HSE06 gives the oxygen interstitial (O_i) in the vicinity of the SiO2–4H-SiC(11-20) interface (0.4 Å into amorphous SiO2 from interface 2, bonded to 1 C + 2 Si at charge 0 and to 2 Si at charge -2) (remark: one site in one model; its rebonding leaves an atom further out short of a bond; its depth differs with its charge; this method missed its lab check; includes rebonding) an E_opt(-1 → 0) above E_V of 4H-SiC of 0.18 eV, an E(q = 0, geometry of q = -1) − E(q = 0, relaxed geometry) of 1.63 eV and a configuration-coordinate difference ΔQ between the 0 and -1 charge states of 8.9 amu^½ Å.

HSE06 gives the carbon interstitial (C_i) in the vicinity of the Al2O3–4H-SiC(0001) interface (0.7 Å into the amorphous Al2O3 from interface 1, the Si face, (0001), of 4H-SiC against Al2O3, bonded to 1 C + 3 Si at charge +2, bonded to 4 Si at charge -2) (remark: one site in one model; a metastable level; includes a wider rearrangement of the stack; its depth differs with its charge; this method missed its lab check; includes rebonding) an E_opt(+1 → +2) above E_V of 4H-SiC of 1.15 eV, an E(q = +2, geometry of q = +1) − E(q = +2, relaxed geometry) of 1.71 eV and a configuration-coordinate difference ΔQ between the +2 and +1 charge states of 3.7 amu^½ Å.